When La₂PuRb₃S₆ (C2/m, monoclinic) is calculated with r2SCAN+rVV10, the energy offset ΔE to the next same-spin valence band is 0.00 eV and the magnitude of the VBM offset between spin channels is 1.50 eV. We ran DFT (r2SCAN) on Ra2YbBiO6 (Fm-3m) and found that its energy offset ΔE to the next same-spin valence band is 0.00 eV. We ran r2SCAN+U on CoO₆Sc₂Ti (R3, rhombohedral) and found that its energy offset ΔE to the next same-spin valence band is 0.00 eV. When MnO₆SnZr (P4₂nm, tetragonal) is calculated with r2SCAN+U, the energy offset ΔE to the next same-spin valence band is 0.27 eV. When Ag₂F₉Rb₃Sr (C2/m, monoclinic) is calculated with DFT (r2SCAN), the energy offset ΔE to the next same-spin valence band is 0.14 eV. We ran r2SCAN+U+rVV10 on CsVSbI6 (P312) and found that its energy offset ΔE to the next same-spin valence band is 0.02 eV. We ran r2SCAN+rVV10 on LiTlOsBr6 (P-31c) and found that its energy offset ΔE to the next same-spin valence band is 0.35 eV. When Al₃FeO₈Zn₂ (R3̄m, rhombohedral) is calculated with r2SCAN+U, the energy offset ΔE to the next same-spin valence band is 0.00 eV. When MnPaS₂Te (P2₁/m, monoclinic) is calculated with DFT (r2SCAN), the energy offset ΔE to the next same-spin valence band is 0.27 eV. When Na₂SrTe₄U (I4̄m2, tetragonal) is calculated with r2SCAN+rVV10, the energy offset ΔE to the next same-spin valence band is 0.04 eV. When AgBiCl₆Mn (P3̄1c, trigonal) is calculated with r2SCAN+U+rVV10, the energy offset ΔE to the next same-spin valence band is 0.00 eV. We ran r2SCAN+U on F₄TlV (P2₁/m, monoclinic) and found that its energy offset ΔE to the next same-spin valence band is 0.00 eV. When FeO₆PaRa₂ (Fm3̄m, cubic) is calculated with r2SCAN+U, the energy offset ΔE to the next same-spin valence band is 0.00 eV. When Cl₆KTl₂U (C2/m, monoclinic) is calculated with r2SCAN+U, the energy offset ΔE to the next same-spin valence band is 0.00 eV and the magnitude of the VBM offset between spin channels is 2.94 eV. When Mo₄Na₄O₁₆U (I4₁/a, tetragonal) is calculated with r2SCAN+U, the energy offset ΔE to the next same-spin valence band is 0.00 eV and the magnitude of the VBM offset between spin channels is 1.92 eV. When BaCr₁₀O₁₅ (Cmce, orthorhombic) is calculated with r2SCAN+U, the energy offset ΔE to the next same-spin valence band is 0.00 eV. We ran DFT (r2SCAN) on InMnS₇Y₃ (P6₃, hexagonal) and found that its energy offset ΔE to the next same-spin valence band is 0.00 eV. When B₂Fe₃O₆ (Pnnm, orthorhombic) is calculated with r2SCAN+U, the energy offset ΔE to the next same-spin valence band is 0.24 eV. We ran DFT (r2SCAN) on H₈Mg₂MnSr (P3̄m1, trigonal) and found that its energy offset ΔE to the next same-spin valence band is 0.22 eV. When GaO₅V₂ (P1̄, triclinic) is calculated with r2SCAN+U, the energy offset ΔE to the next same-spin valence band is 0.05 eV. When CuF₆Mn (R3̄, rhombohedral) is calculated with r2SCAN+U, the energy offset ΔE to the next same-spin valence band is 0.00 eV. We ran r2SCAN+U on Na3FeB4O9 (P21/m) and found that its energy offset ΔE to the next same-spin valence band is 0.00 eV. When Gd3VO7 (C2221) is calculated with DFT (r2SCAN), the energy offset ΔE to the next same-spin valence band is 0.08 eV. When CaF₈Li₂Rh (Cmmm, orthorhombic) is calculated with DFT (r2SCAN), the energy offset ΔE to the next same-spin valence band is 0.34 eV.